Simulation summary

| compound | symmetry | system | functional | remark | surface energy γ [J/m^2] |
|---|---|---|---|---|---|
| Zn₅Pd | Cmmm, No. 65 | (010) surface, 11.5 Å film | HSE06 hybrid DFT | doubtful: it includes the strain energy of another functional's geometry | 1.10 |